Simulation summary

When KCd2Hg2As3 (space group R-3m) is calculated with PBEsol, the ΔH_f is -0.1 eV per atom.

When tetragonal Co2 Fe4 Ge1 Si1 (space group P-4m2, no. 115) is calculated with PBEsol, the total magnetic moment per atom is 1.2 μ_B/atom.